At the HSE06+D3 level, Zr4SO3H4Br4 (#160) shows a CBM effective mass of 1.54 m_0. According to r²SCAN, neutral antisite Hf on the Fe sublattice in HfFeIn5 (#47) (28-atom cell, chemical potentials of the pure elements) has an E_form of 0.46 eV. At the LAK level, a neutral Hf-on-V antisite in Hf2VN3 (P-3m1) (24-atom cell) (remark: doubtful) shows a D(E) averaged from about 0.4 eV below to about 0.4 eV above EF of 0.384 states/eV per atom. According to r²SCAN, the (0001) surface of Pt2Cu (P63/mmc) (6.6 Å film) has a γ_surf of 1.11 J/m^2.